DFT results

Crystal & Space group & System & Functional & Remark & Result & experimental value \\
\hline
monoclinic ordered Ga$_{0.75}$Al$_{0.25}$Sb$_{0.25}$As$_{0.75}$ & #6 & - & DFT (PBEsol) & - & lowest q = 0 optical phonon frequency ν$_{opt}$ (minus sign if imaginary) 38.41 1/cm & - \\
monoclinic ordered Sc$_{0.5}$Al$_{0.5}$N & #8 & in the ScGaN$_2$ lattice & PET-MAD-S 1.6 (machine-learned potential) & - & lowest q = 0 optical phonon frequency ν$_{opt}$ (minus sign if imaginary) 154.3 1/cm & - \\
monoclinic ordered Ba$_{0.5}$Ca$_{0.5}$N$_6$ & #6 & - & HSE06 hybrid DFT & - & calculated band gap 5.05 eV & - \\
trigonal Hf$_3$SSe$_4$Te & #156 & [11-20] axis strained uniaxially by +1% & vdW-DF3-opt1 & - & density of states within about 0.2 eV of the Fermi energy 0.190 states/eV per atom & - \\
monoclinic ordered Na$_{0.5}$Li$_{1.5}$BeS$_2$ & #8 & at a pressure of 8 GPa & PET-OMAD-S (machine-learned potential) & without LO-TO splitting & highest phonon wavenumber at q = 0 (without LO–TO splitting) 666 1/cm & - \\
monoclinic CdPb$_2$Se$_4$Sn & #10 & - & MACE-MPA-0 (machine-learned potential) & - & E$_f$ -0.51 eV/atom & - \\
orthorhombic CaO$_6$Pb$_2$Pt & #65 & - & LAK & doubtful: the average over energy may be far from the value at the Fermi level itself, and can even change the other way & density of states within about 0.2 eV of the Fermi energy 0.188 states/eV per atom & - \\
tetragonal NiPdPt$_8$ & #83 & - & LDA+SOC & - & magnetic moment per atom 0.09 μB per atom & - \\
Cs2H2S & C2/c & - & DFT (PBEsol) & - & mean atomic volume 25.7 Å³/atom & - \\
trigonal AlIn$_2$N$_3$ & #164 & (0001) biaxial strain, ε = +0.8% & r2SCAN meta-GGA & - & lowest q = 0 optical phonon frequency ν$_{opt}$ (minus sign if imaginary) 114.3 1/cm; direction-averaged lattice contribution to the thermal conductivity at 300 K 6.376 W/mK; κ$_{ph}$(300 K) perpendicular to the c axis 5.951 W/mK; lattice thermal conductivity κ$_L$ along c at 300 K 7.226 W/mK; mean phonon thermal conductivity κ$_{ph}$ at 300 K, excluding phonon-isotope scattering 6.379 W/mK & - \\
monoclinic ordered ZrS$_{1.5}$Te$_{0.5}$ & #6 & - & r²SCAN+D3(BJ) & without LO-TO splitting & highest phonon wavenumber at q = 0 (without LO–TO splitting) 318 1/cm & - \\
rhombohedral Nb$_3$S$_8$W & #166 & - & GFN1-xTB (tight binding) & - & mean atomic volume 16.2 Å³/atom & - \\
trigonal BiCs$_3$Nb$_2$O$_9$ & #164 & - & HSE06 hybrid DFT & - & E$_f$ -1.80 eV/atom & - \\
trigonal Ga$_2$MnNi$_3$ & #164 & (0001) biaxial strain, ε = -0.75% & SevenNet-0 (machine-learned potential) & - & lowest q = 0 optical phonon frequency ν$_{opt}$ (minus sign if imaginary) 80.26 1/cm & - \\
tetragonal hafnium diantimonide & #140 & - & DFT (PBEsol) & without LO-TO splitting & highest phonon wavenumber at q = 0 (without LO–TO splitting) 204 1/cm & - \\
orthorhombic CGe$_2$SiSn$_4$ & #38 & [100] axis strained uniaxially by -1.6% & DFT (PBEsol) & - & lowest q = 0 optical phonon frequency ν$_{opt}$ (minus sign if imaginary) 38.19 1/cm & - \\
Cu3Au-type MnPt$_3$ & - & - & DFT (PBEsol) & - & magnetic moment per atom 1.05 μB per atom & saturation moment per atom 1.03 μB (Cu3Au type, 77 K) \\
CrB-type GeY & - & +3.6% [010]/[100] shear strain & DFT (PBEsol) & - & lowest q = 0 optical phonon frequency ν$_{opt}$ (minus sign if imaginary) 107.5 1/cm & - \\
monoclinic germanium & #12 & - & DFT (PBEsol) & without LO-TO splitting & highest phonon wavenumber at q = 0 (without LO–TO splitting) 301 1/cm & Ge (diamond type, Fd-3m): highest zone-centre phonon 301 cm⁻¹ (Raman scattering) \\
trigonal ordered In$_{0.5}$Al$_{0.5}$Se$_{0.25}$Te$_{0.75}$ & #156 & - & HSE06 hybrid DFT & - & calculated band gap 0.83 eV & - \\
cubic AlAuTiZn & #216 & - & HSE06 hybrid DFT & - & B$_0$ 131 GPa & - \\
hexagonal BiTi$_3$ & #194 & - & r2SCAN meta-GGA & - & calculated band gap 0.00 eV & BiTi3 (phase not stated): band gap 0 eV (a metal, no gap) \\
ZrNiCuSi2 & I-4m2 & +2.4% uniaxial strain along [100] & r2SCAN meta-GGA & - & unit-cell edge length c 9.837 angstrom; D$_{calc}$ 6.392 g cm⁻³; avg. NN distance r$_{NN}$ 2.411 angstrom; distance from silicon to the closest atom in its first coordination shell 2.284 angstrom; longest Si bond length in the first coordination shell 2.311 angstrom; mean lateral strain ε$_{lat}$ -0.649 % & - \\
tetragonal InSeZr & #129 & - & HSE06 hybrid DFT & - & mean atomic volume 21.6 Å³/atom & - \\